{"formula": "Pt(CH3)2 + H2S → PtH(CH3)2(SH) (gas phase, oxidative addition)", "xc": "ωB97X-D3(BJ)", "remark": "a species has a lower, rearranged form; the path may end in a higher isomer of the product", "S–H distance in the product (broken bond) [angstrom]": 3.66, "Mayer bond index for the cleaved S-H bond in the product": 0.08, "new Pt–S bond length in the product [angstrom]": 2.31, "MBO of the newly formed Pt–S bond in the product": 0.93, "new Pt–H bond length in the product [angstrom]": 1.54, "MBO of the newly formed Pt–H bond in the product": 0.82}
{"formula": "transition state for the oxidative addition reaction Ru(CO)4 + H2S → RuH(SH)(CO)4 in the gas phase", "case": "on the singlet surface", "xc": "ωB97X-D3(BJ)", "distance between the S and H atoms of the bond being broken [angstrom]": 1.59, "breaking-bond S-H MBO": 0.49, "r(Ru–S) for the bond being formed [angstrom]": 2.52, "MBO of the forming Ru–S bond": 0.62, "r(Ru–H) for the bond being formed [angstrom]": 1.75, "MBO of the forming Ru–H bond": 0.46}